DFT results

[DFT-HSE06] Ba2InO3Br (P4/nmm, no. 129), (100) face, 10.6 Å film: avg. NN distance rNN = 2.432 Å, distance between the top and bottom atomic planes of the slab = 9.092 Å, shortest interatomic contact = 2.045 Å